Formula & Space group & Functional & Result \\
\hline
CaNb$_2$O$_4$ & Pbcm & DFT-HSE06 & computed least direct gap 2.35 eV \\
Ta5N6 & P63/mcm & DFT-r2SCAN & net magnetic moment 0.0 μB per atom \\
ThBi$_2$ & P4/nmm & r2SCAN+rVV10 & net magnetic moment 0.0 μB per atom \\
DyFe4Te4 & Cmmm & DFT-r2SCAN & shear modulus 19 GPa; Young's modulus 51 GPa \\